{"formula": "CH3CHOH on (CH3)3CN/Mo(110) at a precoverage of 2.9 (CH3)3CN/nm²", "case": "slab area 1.75 × 10⁻¹⁴ cm² per cell", "xc": "rev-vdW-DF2", "smallest bond length between C of the adsorbate and Mo of the surface [angstrom]": 2.27, "smallest bond length between H of the adsorbate and Mo of the surface [angstrom]": 2.08, "smallest bond length between O of the adsorbate and Mo of the surface [angstrom]": 2.23, "r_max(C–H), adsorbate-internal bonds [angstrom]": 1.15, "C-C bond length of the adsorbed species [angstrom]": 1.53, "C–O bond distance in the adsorbate [angstrom]": 1.50}